DFT results

Compound, Space group, System, Functional, Remark, Result
solute Mn atom at the (111) pure twist boundary (Σ7 CSL) in fcc Cu, -, 1 solute atom per 1.16 nm², r²SCAN, this method missed its lab check, min E_seg vs. substitutional solute in bulk Cu (E_seg < 0: segregation favored) -0.06 eV
sinoite (Si2ON2), -, B dopant on an O site (BO), DD-RSH-CAM, a charge may not be stable; the host's gap may be too wide, (+3/+2) CTL above the VBM 1.53 eV; (+3/+2) CTL below the CBM 6.58 eV; (+2/+1) CTL above the VBM 1.59 eV; (+2/+1) CTL below the CBM 6.52 eV
amorphous In-Ga-Zn oxide (In:Ga:Zn = 2:2:1), -, "O atom (bonded to 1 In and 2 Ga at 1.81 to 2.09 Å), defect-free, quenched sample 1", LAK on r²SCAN geometries, such values missed their lab check; a learned potential made the glass, nuclear quadrupole coupling constant C_Q of ¹⁷O 3.04 MHz
reaction Ni(dmap)2(g) → Ni(s) + 2 CH3N(CH3)CH2C(CH3)O(g) + H2(g), -, dmap: 1-dimethylamino-2-propoxide, optB88-vdW//rev-vdW-DF2, "this method missed its lab check, putting depositions too far uphill", electronic contribution to the reaction energy 1.13 eV; reaction free energy at 200 °C with each gas at 1 bar -1.11 eV; reaction free energy at 300 °C with each gas at 1 bar -1.51 eV; reaction free energy at 400 °C with each gas at 1 bar -1.90 eV
amorphous HfO2 surface bearing 6.7 OH groups per nm², -, "full inhibitor layer of imidazole (bound by imidazole + OH* → C3H3N2* + H2O), A = 1.19 nm², θ = 3.3 molecules nm⁻²", rev-vdW-DF2//r²SCAN+rVV10, r2SCAN+rVV10 missed its lab check on layers' densities and losses; one patch of a glass that a learned potential made; the full layer is unfavourable at 200 °C and 100 Pa, mean ΔE_r per molecule 0.29 eV; reaction energy for reinstating the most weakly bound molecule in the layer 0.52 eV
LuPtGa, Pnma, "r²SCAN meta-GGA geometry, axes labelled c, a, b from longest to shortest", GGA-PBEsol, -, Sharvin conductance per unit area through the (111) plane 0.553 ×10¹⁵ S/m²
antipolar orthorhombic (Pbca) HfO2 with Y on 6.25% of the cation sites and Nb on 6.25% of the cation sites, -, "stress-free, one quasi-random Hf28Y2Nb2O64 cell", r²SCAN+rVV10, -, crystal volume per cation-sublattice site 33.08 Å^3
bare Ag(111), -, "ordered monolayer of the carboxylic acid C5H10O2 (R-COOH → RCOO* + ½ H2, R = butyl), 3.97 molecules per nm², 2 per cell", BEEF-vdW on rev-vdW-DF2 geometries, this kind of calculation missed its lab check; such changes were mostly too negative, work function shift relative to the uncoated surface -0.04 eV
gas-phase dissociative ionization e⁻ + GeF4(PMe3) → GeF3(PMe3) + F⁺ + 2 e⁻, -, -, PBE0-D3(BJ)//ωB97X-D3(BJ), not checked against measurements, thermochemical threshold at 0 K 22.46 eV
beta-SiC, -, "interstitial Ta atom (Ta(i)), net charge +3 e", r²SCAN + T-matrix, not checked against measurements; the defect's scattering is probably a little low; a weak resonance can come from the cell's size, resonant frequency of phonon–defect scattering 2.9 THz
hexagonal close-packed Ti, -, "diffusion of the Ag(Ti)-V(Ti) complex, path: the lowest for long-range travel within one plane", GGA-PBEsol, -, barrier height for migration 0.72 eV
RhAl, Pm-3m, "unsupported (110) film with a thickness of 0.63 nm, made, 3 layers of atoms, upper face decorated with ordered fluorine adatoms at an areal density of 8 nm⁻²", r²SCAN, this method missed its lab check on elements' work functions, average work function of the top and bottom surfaces 5.80 eV
reaction Al(iPr-amd)I2* → AlI2* + iPr-amd* on Al-terminated θ-CuAl2(001), -, "iPr-amd: N,N'-diisopropylacetamidinate", harmonic transition-state theory on RPBE//rev-vdW-DF2, the saddle has no imaginary mode on a rigid slab; the surface itself rearranges; further bonds break past the saddle, "log10 of the reverse rate constant in s⁻¹ at 300 °C, per site at unit coverages -8.1; log10 of the reaction probability per gas-surface collision at 300 °C -27.0"
pristine (100) surface of TiN, -, "reaction Mo(NtBu)2(NMe2)2 → Mo(NtBu)2(NMe2)* + NMe2* (Mo(NtBu)2(NMe2)2 = bis(tert-butylimido)bis(dimethylamido)molybdenum) at a full inhibitor layer of butanethiol (bound by BuSH → C4H9S* + ½ H2; 5.6 per nm²), less one molecule per cell,, 1.78 nm² supercell, gas pressure 10 Pa", transition-state theory on optB88-vdW//r²SCAN+rVV10, "not checked against measurements; a surface atom is drawn up, over an unknown barrier; from a constrained structure, not a true saddle; its electronic state is in doubt; the final products' energy is unknown; the reference layer relaxed to a lower form; with estimated vibrations", "log₁₀ of the net reaction rate per surface site (s⁻¹) at 150 °C, side reactions ignored -62.8; log₁₀ of the net reaction rate per surface site (s⁻¹) at 250 °C, side reactions ignored -52.2; log₁₀ of the net reaction rate per surface site (s⁻¹) at 350 °C, side reactions ignored -45.0"
Zr5AgIn3, P63/mcm, after r2SCAN structural relaxation, LAK + Boltzmann transport with a constant relaxation time, the same calculation in r2SCAN missed its lab check on Hall coefficients for a constant mean free path; a component's sign depends on the scattering that is assumed; so anisotropic that a polycrystal's value can lie far from the mean, "ordinary Hall coefficient R_0 at 295 K in a weak field parallel to a (negative for electron-like carriers) -1.24 ×10⁻¹⁰ m³/C; 295 K low-field ordinary Hall coefficient (B along c, electrons negative, holes positive) 11.4 ×10⁻¹⁰ m³/C; ordinary Hall coefficient R_0 in the weak-field limit at 295 K, averaged over directions (negative for electron-like carriers) 2.97 ×10⁻¹⁰ m³/C"
"thermal ALD of Ir on Ir(111) from Ir(acac)3, then O3, then H2", -, "doses: 10 Pa for 2 s then 100 Pa for 10 s then 100 Pa for 10 s, with 5 s purges, acac: acetylacetonate", a mean-field microkinetic model on optB88-vdW//rev-vdW-DF2 (worse than guessing on published processes), "this model missed its lab check; the model has no sink for the precursor's carbon, so any that stays limits growth; etching; that may be false, as this functional puts deposition too far uphill; the outcome rests on a by-product's vapour pressure, which is very unsure; etching may be this functional's error", net growth per cycle (GPC) of Ir at 400 °C -1.6 atoms/nm²
amorphous In-Ga-Zn oxide (In:Ga:Zn = 2:1:2), -, "Ga atom (bonded to 4 O; 3.71 Å from the defect) at an O vacancy (charge 0; the missing O was bonded to 3 In; nearest metals In at 1.8 Å, In at 1.9 Å, In at 2.5 Å, In at 3.2 Å and Zn at 3.5 Å)", r²SCAN, such values missed their lab check; a learned potential made the glass, gallium-71 quadrupolar coupling C_Q -18.0 MHz; EFG asymmetry parameter η 0.35
splitting of a free ScH2 molecule into neutral ScH and H fragments, -, -, r²SCAN-D4//ωB97X-D3(BJ), not checked against measurements; a ground state's spin is unsure, bond dissociation energy (BDE) at 0 K 2.78 eV
Cu_ad on Al/Cu-terminated C2/m-CuAl(100), -, "cut: ideal, termination: lowest energy, cell angle β: 125°", r²SCAN, not checked against measurements; a lower path may exist; a lower form of the defect may exist; this ideal face wouldn't be stable in equilibrium, "Vineyard prefactor for hopping across [0-10] 140 THz; magnitude of the imaginary frequency at the saddle point, across [0-10] 1.5 THz"
the gas-phase dissociative ionization e⁻ + HfI(NMe2)2 → Hf(NMe2)2⁺ + I + 2 e⁻, -, -, PBE0-D3(BJ)//ωB97X-D3(BJ), not checked against measurements, thermochemical threshold at 0 K 9.50 eV
the reaction CH2CHCHCHO* → CH2CHCHCO* + H* on Rh(211), -, -, r²SCAN+rVV10//rev-vdW-DF2, the same calculation in rev-vdW-DF2 missed its lab check; the slab's lower magnetic state isn't used, forward activation barrier from the adsorbed reactant 0.77 eV
substitutional Ti on Ni sites at the (101) twin boundary of MnP-type NiSi, -, 1 solute atom per 1.01 nm², r²SCAN, not checked against measurements; the solute relaxes over 1 Å off that site, "ΔE_seg for the lowest-energy segregation site, bulk NiSi substitutional reference (negative = attractive) -1.37 eV"
gas-phase abstraction Co(tmeda)Cl2 + SiH3 → Co(tmeda)Cl + SiH3Cl, -, tmeda: tetramethylethylenediamine, ωB97X-D3(BJ), -, "triplet-path activation entropy from the free reactants (298 K, 1 bar) -172.8 J/(mol K); zero-point component of ΔH‡ for the S = 1 pathway vs. separated reactants 10.1 kJ mol⁻¹"
splitting of a free IrOBr3 molecule into neutral IrOBr2 and Br fragments, -, -, PBE0-D3(BJ)//ωB97X-D3(BJ), not checked against measurements, bond dissociation energy (BDE) at 0 K 1.79 eV